First-principles data

| formula | symmetry | case | theory | result |
|---|---|---|---|---|
| trigonal Sc3Zn2Ga | P-3m1 | neutral point defect N_{i}, 36-atom cell | DFT-HSE06 | density of states within about 0.4 eV of the Fermi level 0.469 states/eV per atom |
| hexagonal BaSr | P63/mmc | - | DFT-HSE06 | density of states within about 0.4 eV of the Fermi level 1.255 states/eV per atom |
| cubic IrSn2 | Fm-3m | vanadium incorporated on the Sn sublattice, 1 in 16 | TPSS | density of states within about 0.4 eV of the Fermi level 0.427 states/eV per atom |
| monoclinic Co4Fe4Pd3PtNi4 | C2/m | - | DFT-HSE06 | density of states within about 0.4 eV of the Fermi level 0.310 states/eV per atom; spin polarisation near the Fermi level -38.57 %; largest spin moment on one atom 3.384 μB |
| tetragonal CaIr4Si2 | P42/mnm | - | MS-B86bl | density of states within about 0.4 eV of the Fermi level 0.648 states/eV per atom |
| monoclinic Zr4Ta2C5 | C2/m | - | DFT (LDA) | density of states within about 0.4 eV of the Fermi level 0.284 states/eV per atom |
| Ti2TaSi6 | C222 | neutral Si vacancy (10-fold site), 36-atom cell | HISS | density of states within about 0.4 eV of the Fermi level 0.277 states/eV per atom |
| cubic AuCu | Pm-3m | - | DFT-r2SCAN | density of states within about 0.4 eV of the Fermi level 0.265 states/eV per atom |
| tetragonal Sc2VRh5B2 | P4/mbm | point defect Nb_{V}, 1 in 4 | DFT-r2SCAN | density of states within about 0.4 eV of the Fermi level 0.364 states/eV per atom; spin polarisation near the Fermi level 29.93 %; net spin moment of the cell 5.553 μB; largest spin moment on one atom 1.718 μB |
| orthorhombic CaTi2O4 | Cmcm | point defect Na_{Ti}, 12.5% Na | DFT-r2SCAN | density of states within about 0.4 eV of the Fermi level 0.300 states/eV per atom |
| hexagonal NbC | P63/mmc | neutral point defect V_{C} (site 1 of 2), 48-atom cell | HSEsol | density of states within about 0.4 eV of the Fermi level 0.329 states/eV per atom |
| monoclinic CoRu8 | C2/m | - | WC | density of states within about 0.4 eV of the Fermi level 1.135 states/eV per atom |
| trigonal ScNi6Si6 | P-31m | point defect Mn_{Ni}, 1 in 18 | DFT-HSE06 | density of states within about 0.4 eV of the Fermi level 0.346 states/eV per atom |
| trigonal Nb2C | P-3m1 | - | DFT-PBEsol | density of states within about 0.4 eV of the Fermi level 0.508 states/eV per atom |
| rhombohedral HfCoNiSi3 | R3m | point defect Au_{Ni}, 1 in 4 | DFT-HSE06 | density of states within about 0.4 eV of the Fermi level 0.268 states/eV per atom |
| triclinic Fe4PdNi7 | P-1 | neutral point defect V_{Fe} (next to 3 Fe and 9 Ni), 24-atom cell | vdW-DF-cx | density of states within about 0.4 eV of the Fermi level 1.030 states/eV per atom; spin polarisation near the Fermi level -58.54 %; net spin moment of the cell 28.99 μB; largest spin moment on one atom 2.884 μB |
| trigonal HfV3Ga2N2 | P3m1 | point defect P_{N} (next to 3 Hf and 3 V), 1 in 8 | DFT (LDA) | density of states within about 0.4 eV of the Fermi level 0.664 states/eV per atom |
| triclinic PtInF6 | P-1 | neutral point defect Li_{i}, 32-atom cell | DFT-PBEsol | density of states within about 0.4 eV of the Fermi level 0.332 states/eV per atom |
| monoclinic In4Ga2As3Sb3 | Pm | neutral point defect V_{As} (site 3 of 3), 24-atom cell | DFT-HSE06 | density of states within about 0.4 eV of the Fermi level 0.123 states/eV per atom |
| HfSTe | - | point defect Br_{S} in a sheet, 12.5% Br | DFT (LDA) | density of states within about 0.4 eV of the Fermi level 0.279 states/eV per atom |
| orthorhombic Mg3ZrPt2 | Pmc21 | neutral point defect C_{i}, 24-atom cell | r2SCAN+SOC | density of states within about 0.4 eV of the Fermi level 0.397 states/eV per atom |
| LaCo2B2 | I4/mmm | neutral Co vacancy, 25-atom cell | DFT-PBEsol | density of states within about 0.4 eV of the Fermi level 0.517 states/eV per atom |
| cubic Fe2GaAl | Fm-3m | neutral point defect Fe_{Al}, 32-atom cell | DFT-PBEsol | density of states within about 0.4 eV of the Fermi level 1.112 states/eV per atom; spin polarisation near the Fermi level -45.01 %; net spin moment of the cell 12.59 μB; largest spin moment on one atom 2.217 μB |
| Cu4ZnSn | F-43m | Ga substituting for Sn, 1 in 4 | r2SCAN+rVV10 | density of states within about 0.4 eV of the Fermi level 0.306 states/eV per atom |
| tetragonal Ba2Au4Ga3Sn | P-4m2 | neutral point defect V_{Au} (site 3 of 3), 30-atom cell | DFT (LDA) | density of states within about 0.4 eV of the Fermi level 0.513 states/eV per atom |
| tetragonal IrPdZnSn | I-4m2 | neutral point defect V_{Sn}, 32-atom cell | DFT-PBEsol | density of states within about 0.4 eV of the Fermi level 0.305 states/eV per atom |
| hexagonal CaPt3PdB | P6/mmm | point defect Au_{Pd}, 1 in 6 | r2SCAN+SOC | density of states within about 0.4 eV of the Fermi level 0.398 states/eV per atom |
| Cu3AsS2Se2 | C2 | - | vdW-DF2 | density of states within about 0.4 eV of the Fermi level 0.604 states/eV per atom |
| orthorhombic Sr2AgGa4Ge3 | C222 | point defect As_{Ge} (4-fold site), 1 in 9 | SCAN | density of states within about 0.4 eV of the Fermi level 0.313 states/eV per atom |
| triclinic Ti2Nb2C3 | P-1 | - | WC | density of states within about 0.4 eV of the Fermi level 0.402 states/eV per atom |
| γ-Ti3O5 | - | - | HISS | density of states within about 0.4 eV of the Fermi level 0.055 states/eV per atom |
| UFeC2 | P4/nmm | - | DFT-PBEsol | density of states within about 0.4 eV of the Fermi level 1.176 states/eV per atom |